With MGGAC, we obtain for Br6SnTi (space group #225) a strong-absorption edge at α = 10 × 10⁴ cm⁻¹ of 2.178 eV, a power reflection coefficient at 589 nm of 28.60 %, an index of refraction at 589 nm of 3.269, an optical constant k at λ = 589 nm of 0.300, an index of refraction at 193 nm of 1.030 and an optical constant k at λ = 193 nm of 0.486.
With PBEsol, we obtain for Ga3AlN4 (space group P3m1) (+0.8% uniaxial strain along [0001]) a hole effective mass mh* harmonically averaged over directions of 0.603 m_e, a total energy per atom referenced to zero strain of 0.732 meV/atom and an applied uniaxial stress (σ > 0 for tension) of 2.777 GPa.
With r²SCAN, we obtain for Co2Ni2Pd3 (space group #160) a magnetization M of 0.9 Bohr magnetons per atom.
Calculations on As2GaIn (space group #156) with optB88-vdW (remark: without LO-TO splitting) yield a highest-frequency Γ mode without LO–TO splitting of 235 cm-1.
With LDA, we obtain for Ti3Mo2Al (space group P4/mmm) (at 8 GPa) a volume of 14 Å³ per atom.
With HSE06, we obtain for F6NiRh (space group #148) a magnetization M of 0.4 Bohr magnetons per atom.
Calculations on Al2InP3 (space group #12) (at 0.5 gigapascals) with HSE06 yield a calculated band gap Eg of 1.2 eV.
Calculations on Mo3Nb4Ni2 (space group #164) with r²SCAN yield a density ρ of 9.144 g cm⁻³, an average distance from each atom to its closest neighbor of 2.650 Å, a cell length a of 4.432 Å, a lattice constant c of 8.292 Å and a mean distance between the nickel site and the 8 closest atoms of 2.725 Å.
Calculations on BiCd2GaO6 (space group #146) with PBEsol yield a volume of 12 Å³ per atom.
With rev-vdW-DF2, we obtain for MnGeSe4 (space group P2/m) (spins ferromagnetic) a magnetization M of 0.4 Bohr magnetons per atom.
With PBEsol, we obtain for Ag12BiPbSn2 (space group #139) a formation energy of 0.0 eV per atom.
With PBEsol, we obtain for Ba2BrIN6 (space group #6) a CBM effective mass of 0.91 m_e.
Calculations on Cu4MnSeTe3 (space group #8) with HSE06 yield a magnetization M of 0.4 Bohr magnetons per atom.
With PBEsol, we obtain for AgGe2Te3 (space group #15) (-1% equibiaxial strain in (010)) a near-Fermi-level density of states (DOS, window half-width ≈ 0.4 eV) of 0.418 states/eV per atom, a total energy per atom referenced to zero strain of 1.691 meV/atom and a ⟨σ∥⟩ (tension positive) of -1.024 GPa.
Calculations on Ca2GaNbO6 (space group I4/m) with PBEsol yield a calculated lowest direct band-gap energy E_dir of 3.778 eV.
Calculations on CaF5Ti (space group #15) with PBEsol yield a bulk modulus K of 76 GPa.